RbCuAuCl6 (rubidium copper gold chloride) (P1) by r²SCAN+U+rVV10 -> spontaneous magnetization 0.047 T
CaFeB4 (calcium iron boride) (Pbam) by r2SCAN -> ⟨V_Bader⟩(Ca) 10.5 Å3, ⟨V_Bader⟩(Fe) 9.8 Å3, ⟨V_Bader⟩(B) 9.0 Å3
Tl3Sn2TaSe6 (thallium tin tantalum selenide) (C2/m), recoil-free γ-ray resonance absorption by tin-119 by r²SCAN+rVV10 -> isomer shift (IS) at the Sn site relative to CaSnO3 or SnO2 3.53 mm/s, Sn quadrupole splitting 0.08 mm/s, electric field gradient (EFG) Vzz at tin nuclei -0.89 ×10²¹ V/m², quadrupole asymmetry parameter for tin 0.37
Na2Sr2Zn (I4/mmm) by r2SCAN -> interband contribution to ε2 at 3 eV 1.9, interband contribution to ε2 at 5 eV 2.0